Calculated properties

[DFT-r2SCAN] (013)-oriented Mg4NiPb surface (#71), no spin: E_surf = 0.65 J/m^2
[r2SCAN+rVV10] (131)-oriented Y4HgSe2 surface (#63): E_surf = 1.08 J/m^2
[DFT-r2SCAN] (331)-oriented FeAl2O4 surface (#227) (remark: may be polar): E_surf = 1.81 J/m^2
[DFT (LDA)] (112)-oriented La4Pd3Cu surface (#25): E_surf = 1.07 J/m^2
[DFT-r2SCAN] (311)-oriented Ru2FeSn surface (#225): E_surf = 2.35 J/m^2
[DFT-r2SCAN] (110)-oriented Ta2CrRe surface (#225): E_surf = 2.94 J/m^2
[r2SCAN+rVV10] (001)-oriented TaPt3 surface (#59): E_surf = 2.37 J/m^2
[DFT-r2SCAN] ReSi (P213), (321) surface: E_surf = 2.64 J/m^2
[DFT-r2SCAN] (110)-oriented Ba2Y2O5 surface (#55) (remark: perhaps lowered by a distortion): E_surf = 0.80 J/m^2
[r2SCAN+rVV10] (221)-oriented YHg surface (#221): E_surf = 1.32 J/m^2
[DFT-r2SCAN] (013)-oriented ZrCuSn surface (#62): E_surf = 1.52 J/m^2
[DFT-r2SCAN] Ba2AgZn3 (Cm), (101) surface: E_surf = 0.37 J/m^2
[DFT-r2SCAN] (331)-oriented MgCu2 Laves phase surface: E_surf = 1.46 J/m^2
[DFT-r2SCAN] (102)-oriented WGe2 surface (#62): E_surf = 1.73 J/m^2
[r2SCAN+rVV10] (110)-oriented CdGa2Se2S2 surface (#5) (remark: may be polar): E_surf = 0.62 J/m^2
[r2SCAN+rVV10] (101)-oriented Si2H2S3 surface (#114): E_surf = 0.13 J/m^2
[DFT-r2SCAN] (11-2)-oriented Ta5Ni surface (#12), no spin: E_surf = 2.61 J/m^2
[DFT-r2SCAN] (021)-oriented Fe2Pt3Al surface (#65): E_surf = 2.02 J/m^2
[r2SCAN+rVV10] HfTi4N4 (C2/m), (101) surface: E_surf = 1.94 J/m^2
[DFT-r2SCAN] (10-1)-oriented CaCO3 surface (#2): E_surf = 0.55 J/m^2 [lab value: CaCO3 (R-3c): surface energy 0.23 J/m² (single crystal, solid-vapour)]
[DFT-r2SCAN] (1-11)-oriented Ca32Ti7TaN32 surface (#1): E_surf = 1.13 J/m^2
[DFT-r2SCAN] Pr3SnN (Pm-3m), (110) surface: E_surf = 0.96 J/m^2
[DFT-r2SCAN] Pd6CuZn2 (P42/mnm), (001) surface: E_surf = 1.64 J/m^2
[DFT-r2SCAN] (311)-oriented C54 TiGe2 surface: E_surf = 1.32 J/m^2
[DFT-r2SCAN] (111)-oriented Ta4Ni2C surface (#227), no spin: E_surf = 2.88 J/m^2
[DFT-r2SCAN] (10-12)-oriented C6N16 surface (#176): E_surf = 0.05 J/m^2
[DFT-r2SCAN] Cu2CdSnSeS3 (Cm), (010) surface: E_surf = 0.58 J/m^2
[DFT-r2SCAN] (110)-oriented antifluorite K2O surface: E_surf = 0.33 J/m^2
[DFT-r2SCAN] (001)-oriented AgZn18W17N36 surface (#187): E_surf = 1.59 J/m^2
[r2SCAN+rVV10] (01-12)-oriented Cs3CuS2 surface (#167) (remark: perhaps lowered by a distortion): E_surf = 0.31 J/m^2
[DFT-r2SCAN] (21-31)-oriented ThNiAl surface (#189), no spin: E_surf = 1.56 J/m^2
[DFT-r2SCAN] (112)-oriented TiMo7 surface (#123): E_surf = 2.97 J/m^2